Simulation summary

Formula	Case	Functional	Remark	(+2/0) charge transition level above the VBM of amorphous InGaZnO₄ [eV]
S-decorated O vacancy near the interface of amorphous Al₂O₃ on amorphous InGaZnO₄	z = 2.0 Å into amorphous Al₂O₃, with z = 0 at interface 1	r2SCAN meta-GGA	one site in one model; the same calculation in HSE06 missed its lab check	1.19